Computed values

r2SCAN run on ditungsten carbide (P-31m), Ru in an interstitial position (Ru(i)) (remark: not checked against measurements) finished: solution energy of Ru relative to bulk Ru = 5.04 eV